Co2GeSi [P21] / DFT (PBEsol) / volume: 11 Å³ per atom
SbNbTe$_4$ [Pmn2$_1$] / PBE+D3(BJ) / volume: 27 Å³ per atom